Calculated properties

Compound	Symmetry	Theory	Remark	E$_{mix}$ (ref. SrAgSi$_3$ and SrNiSi$_3$, both I4mm) [meV/atom]
Sr2NiAgSi6	Amm2	optB86b-vdW	doubtful: it includes the strain energy of another functional's geometry	-7.337